Calculated properties

Compound & System & Theory & Remark & Result \\
\hline
gaseous Cu(nacnac)(CO) & name: carbonyl(N,N'-dimethyl-2,4-pentanediiminato)copper & G0W0@ωB97X-D3(BJ)//ωB97X-D3(BJ) & not checked against measurements & negative of the energy of occupied level 7 relative to vacuum, counted from the highest, degenerate levels grouped 10.3 eV; negative of the energy of occupied level 8 relative to vacuum, counted from the highest, degenerate levels grouped 10.9 eV; negative of the energy of occupied level 9 relative to vacuum, counted from the highest, degenerate levels grouped 11.2 eV; negative of the energy of occupied level 10 relative to vacuum, counted from the highest, degenerate levels grouped 11.3 eV; negative of the energy of occupied level 11 relative to vacuum, counted from the highest, degenerate levels grouped 12.6 eV; negative of the energy of occupied level 12 relative to vacuum, counted from the highest, degenerate levels grouped 12.6 eV \\
α-cristobalite SiO2(101) with 4.9 single silanols per nm² & reaction In-O-H* + Ti(OMe)4 → In-O-Ti(OMe)3* + MeOH (next cycle's ligand exchange; following O-H* + InMe3 → O-InMe2* + CH4 and then O-InMe2* + H2O → O-InMe(OH)* + CH4 and then O-InMe(OH)* + H2O → O-In(OH)2* + CH4; the grafted In is bonded to one O and one OH of the surface), 1.63 nm² cell & RPBE//r2SCAN+rVV10 & not checked against measurements; the starting surface has a lower form & ΔE$_{ads}$ of the pre-reaction complex (negative when bound) -0.37 eV; E(separated products) − E(separated reactants) 0.22 eV; reaction energy from separated reactants to separated products at the most favorable site found -0.37 eV; reaction energy ΔE$_{r}$ before product desorption, referenced to the separated reactants 0.03 eV; energy change on desorption of the product molecule (adsorbed → gas) 0.19 eV \\